crystal & symmetry & case & method & remark & E_form [eV/atom] & measured \\
\hline
Pt2PdNi4 & R3m & - & GGA-PBEsol & - & 0.06 & - \\
ScNiP & Pnma & - & GGA-PBEsol & - & -1.30 & - \\
Bi₄Y₃La₂Sb & No. 44 & - & MACE-MPA-0 (machine-learned potential) & - & -1.01 & - \\
HgCdSSe & No. 31 & - & r²SCAN & - & -0.50 & - \\
Fe₆MgP₄ & No. 187 & - & SevenNet-0 (machine-learned potential) & - & -0.59 & - \\
Bi₂Sb₄SeTe₈ & No. 12 & free-standing 2D crystal, 1 ML & DFT-LDA & doubtful: it includes the strain energy of another functional's geometry & -0.11 & - \\
CoLaAs₂ & No. 129 & - & HSE & doubtful: it includes the strain energy of another functional's geometry & -0.86 & - \\
AlTa₃ & No. 63 & - & r²SCAN & - & -0.19 & AlTa3 (phase not stated): formation enthalpy -37.2 kJ/mol (298 K, Knudsen effusion mass spectrometry) \\